| crystal | space group | system | functional | remark | result |
|---|---|---|---|---|---|
| Zr on Al's site near the interface of amorphous ZrO2 on amorphous Al2O3 | - | 2.0 Å into the amorphous Al2O3 from interface 1, at a site bonded to 5 O, Fermi level at the VBM of amorphous ZrO2, against hcp Zr and fcc Al | HSE06 | one site in one model; a hybrid's energy for a metal is a doubtful reference; not checked against measurements | formation energy of the +1 charge state -4.26 eV |
| α-cristobalite SiO2(101) with a single-silanol density of 4.9 nm⁻² | - | band of the bend of OH bonded to Si (the highest in wavenumber of 3 such; one mode per cell) at the reacting site before the step Mg-O-H* + HfCl4 → Mg-O-HfCl3* + HCl (earlier: MgCp2 binds at O-H and loses Cp as CpH, then H2O replaces the grafted group's Cp with OH, releasing CpH), cell area 1.6 nm² | r²SCAN+rVV10 | such values missed their lab check in r2SCAN+rVV10; other bonds also changed, which the equation doesn't show | harmonic vibrational frequency 1050 cm^-1 |
| uncovered (110) face of molybdenum | - | Ru atom (bonded to 6 C, and to 4 Mo of the surface) of intact adsorbed Ru(EtCp)2, coverage = 0.89/nm2 | r²SCAN ΔSCF on r²SCAN+rVV10 geometries | not checked against measurements; partly dissociated, with a bond stretched by over 18%; less sure for a transition metal in a compound | core-level Ru 3d5/2 binding-energy shift (relative to Ru bonded to 10 C in gaseous Ru(EtCp)2, after adding the adsorbate-free surface's work function) -0.93 eV; initial-state part of the Ru 3d5/2 shift (relative to Ru bonded to 10 C in gaseous Ru(EtCp)2, after adding the adsorbate-free surface's work function) 1.90 eV |
| WF6 precursor or reactant on an unpassivated monoclinic WO3(001) surface | - | adsorbed as the whole molecule, 0.92 per square nanometre | ωB97M-V//r²SCAN+rVV10 | not checked against measurements | binding energy to the surface (negative if bound) -0.64 eV |
| amorphous ZrF4 model | - | ligand transfer F* + AlCl(CH3)2 → Cl* + AlF(CH3)2, which hands Cl to a top Zr atom (originally bonded to 6 F), 1.39 nm² surface cell | transition-state theory on r²SCAN+rVV10 | this method missed its lab check on barriers; a higher saddle may lie on the way; a lower path may exist; one site of one small amorphous model; the products lie above the transition state | log10 of the surface reaction rate constant in s⁻¹ at 150 °C, from the adsorbed state 7.3; log10 of the surface reaction rate constant in s⁻¹ at 250 °C, from the adsorbed state 8.5; log10 of the surface reaction rate constant in s⁻¹ at 350 °C, from the adsorbed state 9.4 |
| bare anatase TiO2(101) | - | surface Ti atom (bonded to 5 O, and to O of the adsorbate; 0.8 Å below the adsorbate-free surface's top heavy atom; one of 2 alike) beside intact adsorbed RuO4, coverage 0.86 per nm² | r²SCAN on r²SCAN+rVV10 geometries | - | Bader charge on Ti in the ground state 2.28 e; Q_Bader of Ti (final state, incl. core-hole charge) 2.08 e |
| gaseous GaMe2(OEt) | - | name: ethoxodimethylgallium | G0W0@ωB97X-D3(BJ)//ωB97X-D3(BJ) | not checked against measurements | EB of occupied level 2 (numbered from the HOMO, degenerate levels grouped) 10.5 eV; EB of occupied level 3 (numbered from the HOMO, degenerate levels grouped) 12.5 eV; EB of occupied level 4 (numbered from the HOMO, degenerate levels grouped) 13.0 eV; EB of occupied level 5 (numbered from the HOMO, degenerate levels grouped) 13.5 eV; EB of occupied level 6 (numbered from the HOMO, degenerate levels grouped) 14.1 eV; EB of occupied level 7 (numbered from the HOMO, degenerate levels grouped) 14.3 eV |
| bare wurtzite ZnO(10-10) | - | surface Zn atom (bonded to H and 3 O; 0.9 Å below the adsorbate-free surface's top heavy atom) beside the adsorbed product of the step SiH3* → SiH2* + H* (earlier: SiH3(NiPr2) dissociates at its bond to NiPr2), coverage 0.75 per nm² | HSE06 ΔSCF on r²SCAN+rVV10 geometries | its lab check passed, but had no case like this; its calibration, in a metal, may not carry over; the product may have lower forms | Zn 2p3/2 BE (vs. E_vac of the adsorbate-free surface, one-point calibration to experiment) 1026.72 eV |
| a single Ti adatom on Ru(0001) under 3% of biaxial tension | - | - | PBEsol | the same calculation in r2SCAN+rVV10 missed its lab check on metal adatoms | ΔE_ads from the free atom (negative = exothermic) -6.858 eV |
| periclase (magnesium oxide) | - | gallium-vacancy pair (GaMg–VO), energetically preferred configuration in each charge state | HSE06 | the supercell may bias an open shell's anisotropy; not checked against measurements | hydrostatic strain-induced shift in formation energy for charge state q = 0 at ΔV/V = -1.5% 109 meV; hydrostatic strain-induced shift in formation energy for charge state q = 0 at ΔV/V = +1.5% -113 meV; E_f(ε) − E_f(0) for charge state q = 0, biaxial strain ε = -2% in the (001) plane, most favorable orientation 150 meV; E_f(ε) − E_f(0) for charge state q = 0, biaxial strain ε = +2% in the (001) plane, most favorable orientation -298 meV; strain-induced shift in formation energy for the lowest-energy defect orientation, uniaxial stress along [110], -1% strain, q = 0 35 meV; strain-induced shift in formation energy for the lowest-energy defect orientation, uniaxial stress along [110], +1% strain, q = 0 -69 meV |
| amorphous HfO2 on amorphous SiO2 | - | interstitial O (charge 0; 3.4 Å into the amorphous HfO2 from the interface; nearest its centre are O at 0.0 Å, O at 1.4 Å and Hf at 2.2 Å) in a stack | PBEsol on HSE06 geometries | atoms' shifts narrowly missed their lab check; one small model of the interface | defect-induced initial-state ΔEB(O 1s) for one atom at a distance of 1.4 Å from the defect center 2.81 eV; defect-induced initial-state ΔEB(Hf 4f) for one atom at a distance of 2.2 Å from the defect center 0.30 eV; defect-induced initial-state ΔEB(Hf 4f) for one atom at a distance of 2.3 Å from the defect center -0.03 eV; defect-induced initial-state ΔEB(Hf 4f) for one atom at a distance of 2.4 Å from the defect center -0.03 eV; defect-induced initial-state ΔEB(O 1s) for one atom at a distance of 2.5 Å from the defect center -0.02 eV; change in O 1s binding energy on introducing the defect (initial-state model, 2-atom average for the lower-valued of 2 kinds of site 2.6 Å from the defect centre) -0.11 eV |
| MgZnSe2 | P-4m2 | Pb on Mg's site, an ordered alloy | r²SCAN+rVV10 with HSE06 band edges | such peaks were too low in GaN | PL band maximum ħω_max for radiative capture of a CBM electron in charge state +1 1.36 eV |
| CuAu-I ordered InGaAs2 | P-4m2 | Ag on Ga's site, an ordered alloy, in its lowest form at each charge | DD-r²SCAN | not checked against measurements | (2-/-) CTL above the VBM 0.52 eV; pressure coefficient of ε(-1/-2) − EV 13 meV/GPa; pressure coefficient of EC − ε(-1/-2) 86 meV/GPa |
| oxygen vacancy with incorporated nitrogen near the interface between amorphous ZrO2 and the amorphous SiO2 beneath it | - | within non-crystalline ZrO2, 1.2 Å from interface no. 1 | r²SCAN | one site in one model; a metastable level in HSE06; the same calculation in HSE06 missed its lab check | ε(0/-1) − E_VBM, a-ZrO2 1.22 eV |
| Si2N2O | Cmc21 | Cr on Si's site, charge -2, spin 2, about C1 symmetry, nucleus: Si with 1 O at 1.58 Å and 3 N at 1.74 to 1.75 Å, 2.98 Å from the atom with the most spin | HSE06 | the isotropic part lacks core polarization | A_iso(²⁹Si) -4.17 MHz; ²⁹Si anisotropic HFCC A_aniso (A∥ = A_iso + 2A_aniso) -0.53 MHz |
| the reaction Hf(NH)Br4* → HfBr4* + NH* on Hf/N-terminated HfN(100) | - | - | rev-vdW-DF2 | the saddle has no imaginary mode on a rigid slab; the barrier may be too low, as DFT didn't follow the whole path | TS Hf···N distance (bond cleavage) 3.06 Å; Bader charge on the adsorbate in the transition state (net) -1.71 e; zero-point energy correction to the forward activation energy -0.02 eV |